formula & space group & theory & result \\
\hline
yttrium iron garnet (Y3Fe5O12) & - & r2SCAN+U & mean Bader effective charge QB of Y 2.27 e; mean Bader effective charge QB of Fe 1.84 e; mean Bader effective charge QB of O -1.34 e \\
TiW2Ir9 & P4/mmm & DFT-r2SCAN & mean Bader effective charge QB of Ti 1.65 e; mean Bader effective charge QB of W 1.37 e; mean Bader effective charge QB of Ir -0.49 e \\
triclinic Hg2TaV2S6 & P-1 & r2SCAN+rVV10 & mean Bader effective charge QB of Hg 0.21 e; mean Bader effective charge QB of Ta 2.13 e; mean Bader effective charge QB of V 1.52 e; mean Bader effective charge QB of S -0.93 e \\
Y5AuSb2 & Pnma & r2SCAN+rVV10 & mean Bader effective charge QB of Y 1.41 e; mean Bader effective charge QB of Au -2.84 e; mean Bader effective charge QB of Sb -2.08 e \\
monoclinic CsHg5Br11 & C2/m & r2SCAN+rVV10 & mean Bader effective charge QB of Cs 0.85 e; mean Bader effective charge QB of Hg 0.71 e; mean Bader effective charge QB of Br -0.40 e \\
tetragonal Ca5Ag2Au & I4/mcm & DFT-r2SCAN & mean Bader effective charge QB of Ca 1.27 e; mean Bader effective charge QB of Ag -1.74 e; mean Bader effective charge QB of Au -2.72 e \\
HfTi2IrAu2Al3 & Amm2 & DFT-r2SCAN & mean Bader effective charge QB of Hf 1.74 e; mean Bader effective charge QB of Ti 1.50 e; mean Bader effective charge QB of Ir -4.25 e; mean Bader effective charge QB of Au -2.93 e; mean Bader effective charge QB of Al 1.79 e \\
tetragonal Sc2ZrRh5Si2 & P4/mbm & DFT-r2SCAN & mean Bader effective charge QB of Sc 1.68 e; mean Bader effective charge QB of Zr 1.66 e; mean Bader effective charge QB of Rh -1.22 e; mean Bader effective charge QB of Si 0.54 e \\
monoclinic Sc4RhPt5 & C2/m & DFT-r2SCAN & mean Bader effective charge QB of Sc 1.66 e; mean Bader effective charge QB of Rh -0.78 e; mean Bader effective charge QB of Pt -1.17 e \\
Y2SnGe & P21/m & DFT-r2SCAN & mean Bader effective charge QB of Y 1.54 e; mean Bader effective charge QB of Sn -1.42 e; mean Bader effective charge QB of Ge -1.65 e \\
orthorhombic Sc3PdSi2 & Pnma & DFT-r2SCAN & mean Bader effective charge QB of Sc 1.53 e; mean Bader effective charge QB of Pd -1.49 e; mean Bader effective charge QB of Si -1.55 e \\
orthorhombic MgIrPtB & Amm2 & DFT-r2SCAN & mean Bader effective charge QB of Mg 1.61 e; mean Bader effective charge QB of Ir -0.96 e; mean Bader effective charge QB of Pt -0.95 e; mean Bader effective charge QB of B 0.30 e \\
orthorhombic Mg2Au3 & Fdd2 & DFT-r2SCAN & mean Bader effective charge QB of Mg 1.62 e; mean Bader effective charge QB of Au -1.08 e \\
rhombohedral Y2Fe9Al8 & R-3m & DFT-r2SCAN & mean Bader effective charge QB of Y 1.57 e; mean Bader effective charge QB of Fe -1.16 e; mean Bader effective charge QB of Al 0.91 e \\
monoclinic Cs3PaSn2S6 & C2/m & r2SCAN+rVV10 & mean Bader effective charge QB of Cs 0.79 e; mean Bader effective charge QB of Pa 2.31 e; mean Bader effective charge QB of Sn 1.10 e; mean Bader effective charge QB of S -1.15 e \\
cubic Tl2AgIrCl6 & Fm-3m & r2SCAN+rVV10 & mean Bader effective charge QB of Tl 0.80 e; mean Bader effective charge QB of Ag 0.72 e; mean Bader effective charge QB of Ir 1.03 e; mean Bader effective charge QB of Cl -0.56 e \\